monoclinic Mo₃Ti₅ in C2/m, no. 12, pair: Mo Ti by PET-OMATPES, in a cluster expansion on structures that the potential relaxed and DFT didn't (remark: from a poor fit) -> cluster-expansion ordering energy based on a machine-learned interatomic potential 14 meV/atom